First-principles data

[PET-OMat-S (machine-learned potential)] Mg4Ac4Ge4I3Br (space group Pm) (remark: doubtful: it includes the strain energy of another functional's geometry): energy of mixing from MgAcGeBr and MgAcGeI in the R-3m structure = -0.191 meV/atom